L12 Ag3In, at 15 GPa / DFT (PBE) / average band velocity magnitude at EF: 12.76 10⁵ m/s
B2 MgRh / AM05 / average band velocity magnitude at EF: 5.854 10⁵ m/s
anti-CdI2-type tantalum hemicarbide / DFT (PBE) (remark: doubtful) / average band velocity magnitude at EF: 4.187 10⁵ m/s
AgCuAl2 in P2/m, +2.4% biaxial strain in the (001) plane / DFT (PBE) / average band velocity magnitude at EF: 9.230 10⁵ m/s / strain energy: 5.957 meV per atom / direction-averaged in-plane stress σip (positive for tension): 2.449 GPa